Computed values

SiO2 (P6322), Br substituting for O (site 1 of 2), 1 in 24 / DFT-r2SCAN / net spin moment of the cell: 1.003 μB / largest spin moment on one atom: 0.187 μB
hexagonal GaHf₄AsN₂ (P6̄m2, hexagonal), (112̄0) face, 8.2 Å slab / DFT-r2SCAN / mean distance to the nearest neighbour: 2.309 Å / distance between the film's outermost nuclei: 7.529 Å / shortest distance between two atoms: 2.124 Å
monoclinic MoVPtSe₆ (Cm, monoclinic), 2D slab, layer number N = 1 / r²SCAN+rVV10 / density of states within about 0.2 eV of the Fermi level: 0.414 states/eV per atom
tetragonal AlNiS₂ (I4̄2d, tetragonal), (1 1 0) face, 5.5 Å slab / mBEEF / electron affinity: 5.0 eV
monoclinic CdZn₁₅S₁₀Te₆ (Cm, monoclinic), small pair separation / Stillinger-Weber (force field) / interaction energy of the pair (negative for attraction): -0.003 eV
IrCo4Ni2 (R3m) / DFT-r2SCAN / volume: 11 Å³/atom
tetragonal AlZnTi₂ (P4/mmm, tetragonal), neutral Ti on the Al site (TiAl), simulation box of 32 atoms / DFT-PBEsol / density of states within about 0.4 eV of the Fermi level: 0.999 states/eV per atom
monoclinic Sc₅GeS₅ (C2/m, monoclinic), (1 0 0) face, 11.0 Å slab / r²SCAN+D3(BJ)-ATM / work function: 3.6 eV
orthorhombic Zn₄Pt₃La₂Mg (C222, orthorhombic), Ag dopant on a Zn site (AgZn) (site 1 of 3), sublattice concentration 1/12 / PET-MAD-S 1.6 (machine-learned potential) / substitution energy: 0.7 eV
ZnGa2O4 (Imma) / r²SCAN50 / calculated widest gap near the Fermi level: 7.415 eV / calculated gap between filled and empty levels: 7.415 eV
orthorhombic IrV₂WO₈ (Imm2, orthorhombic) / DFT-PBEsol / formation energy: -2.0 eV/atom
tetragonal AlPt₅ (P4/mmm, tetragonal), (1 1 0) face, 7.9 Å slab / PET-OMat-S (machine-learned potential) / surface energy: 1.7 J/m2
tetragonal Sc₄CSe₃ (I4/mmm, tetragonal) / r²SCAN+rVV10 / volume: 19 Å³/atom
monoclinic TlCs₂As (P2₁/m, monoclinic), (0 1 0) face, 9.9 Å slab / DFT-HSE06 / electron affinity: 1.6 eV
Al₄CoRh₅, (110) surface slab, thickness ~8 Å, Cu replacing the outermost Al atoms / DFT-PBEsol / mean distance to the nearest neighbour: 2.486 Å / height between the outermost atoms: 6.377 Å / distance from a replaced site to the nearest atom of the rest of the film: 2.563 Å
rhombohedral AuNb₂C (R3̄m, rhombohedral), neutral interstitial Nb (Nbᵢ), simulation box of 28 atoms / WC / density of states within about 0.4 eV of the Fermi level: 0.510 states/eV per atom
HfNb6Mo2, (001) film, about 9 Å thick (on the ordered crystal's own axes) / PBEsol+SOC / density of states within about 0.2 eV of the Fermi level: 1.023 states/eV per atom
orthorhombic WTa₁₁ (Cmmm, orthorhombic), (0 1 0) face, 20.8 Å slab / DFT-PBEsol / density of states within about 0.2 eV of the Fermi level: 1.190 states/eV per atom
trigonal Zr₃SiS₈ (P3̄m1, trigonal) / r²SCAN+D3(BJ) / bulk modulus: 39 GPa
rhombohedral Y₅N (R3̄m, rhombohedral), (112̄0) face, 5.2 Å slab / r²SCAN+SOC / density of states within about 0.2 eV of the Fermi level: 1.639 states/eV per atom
hexagonal MoGe₂ (P6₂22, hexagonal), (0001) face, 6.7 Å slab / DFT-HSE06 / work function: 4.3 eV
Bi2Te3-type In₂Te₃, Al dopant on an In site (AlIn), sublattice concentration 1/14 / r²SCAN+D3(BJ) / density of states within about 0.4 eV of the Fermi level: 0.296 states/eV per atom
monoclinic SnGe₇ (Pm, monoclinic) / vdW-DF2 / density of states within about 0.4 eV of the Fermi level: 0.074 states/eV per atom
cubic RhRuHf₂ (Fm3̄m, cubic), neutral interstitial H (Hᵢ), simulation box of 32 atoms / r²SCAN+SOC / density of states within about 0.4 eV of the Fermi level: 0.672 states/eV per atom